Computed values

Within HSE06+D3(BJ), a neutral S-on-Ge antisite in Sn2GeS3Se3 (P3m1) (36-atom cell, from the pure elements) (remark: doubtful: it includes the strain energy of another functional's geometry) is found to have a formation energy E_f of 1.97 eV.

Within PBEsol, a (001) slab of Rh₃Ti₂ (I4/mmm) (7.5-Å-thick slab) is found to have an E_vac − EF of 4.50 eV.

Within r²SCAN, the (11-20) surface of RbNaHg2Br6 (R-3) (10.7 Å film) is found to have an ionization energy of 7.03 eV.

Within r²SCAN-L, AlWNbC (P3̄m1) is found to have a DOS within ~0.4 eV of EF of 0.425 states/eV per atom.

A (0001) slab of Au₂PdMg₄ (with a thickness of about 15 Å, orientation given in the ordered crystal's own axes) was studied in HSE06, where its E_vac − EF equals 3.47 eV.

A (100) slab of NiCo₅Ir (I4mm) (5.1-Å-thick slab) was studied in HSE06 (remark: doubtful: the cells may differ in a second way, such as a distortion that only some of them made, so their differences needn't come from the stated change), where its E_vac − EF equals 4.48 eV.

Within r²SCAN+SOC, a (101) slab of rutile WO₂ (9.4-Å-thick slab) is found to have a surface energy of 1.12 J m-2.

Within r²SCAN, Co₂B (I4/mmm) (remark: doubtful: the cells may be in different spin or electronic states, so their differences needn't come from the stated change) is found to have a shear modulus (VRH average) of 55.80 GPa and a Hill Young's modulus EH of 155.5 GPa.

A neutral Sn-on-Si antisite (site 2 of 2) in SnGe9Si2 (Cm) (36-atom cell, from the pure elements) was studied in SevenNet-0 (machine-learned potential), where its formation energy E_f equals 0.36 eV.

A neutral Ti vacancy (site 2 of 2) in HfTi4C5 (C2/m) (30-atom cell, from the pure elements) was studied in LDA (remark: doubtful: it includes the strain energy of another functional's geometry), where its formation energy E_f equals 9.42 eV.

A (001) slab of PtFe₂ (I4₁/amd) (11.3-Å-thick slab) was studied in PBEsol, where its ⟨dNN⟩ equals 2.542 Å, its film thickness measured between the outermost atomic centers equals 9.254 Å and its shortest interatomic distance equals 2.489 Å.

Within r²SCAN+rVV10, a two-dimensional crystal of Ge₈S₃Se₃Te₂ (Cm) (2 ML) (remark: doubtful) is found to have a cleavage energy of 0.43 J m-2.

Within optB86b-vdW, Bi₂PtSe (R3̄m) is found to have a DOS within ~0.2 eV of EF of 0.511 states/eV per atom and a mean carrier speed at the Fermi energy of 9.024 10⁵ m/s.

A neutral Si vacancy (site 1 of 5) in MoSi5C6 (P3m1) (48-atom cell, from the pure elements) was studied in r²SCAN, where its formation energy E_f equals 7.06 eV.

Within r²SCAN, a (010) slab of WVTaSi₆ (Fmm2) (7.9-Å-thick slab) is found to have a ⟨dNN⟩ of 2.484 Å, a film thickness measured between the outermost atomic centers of 6.320 Å and a shortest interatomic distance of 2.444 Å.

Within HSE06, a (001) slab of InPdBa (C2/m) (22.8-Å-thick slab) is found to have an E_vac − EF of 2.24 eV.